Crystal; Symmetry; Method; Wavelength (dip in reflectance) [nm]; Reflectance (dip in reflectance) [%]
tetragonal Sc2PtIn8; P4/mmm; r2SCAN; 410; 58
cubic MgZrRhZn; F-43m; r2SCAN; 700; 41
tetragonal Ti2Co2RhIrSi2; P-4m2; r2SCAN; 600; 46
cubic ScTaRu2; Fm-3m; r2SCAN; 570; 49
monoclinic ordered ScSn0.5Ge0.5; P2_1/m; r2SCAN; 520; 42
trigonal LaCu2P2; P-3m1; r2SCAN; 660; 32
monoclinic Ba2Pd6ZnAs; C2/m; r2SCAN; 670; 47
Ni2InAl; P63/mmc; r2SCAN; 650; 42
ErOs2; P63/mmc; r2SCAN; 480; 56
La2Ni4GaP3; P-4m2; r2SCAN; 640; 38
MgZn2Al; P4/mmm; r2SCAN; 690; 79
TiFe2Rh; F-43m; r2SCAN; 390; 53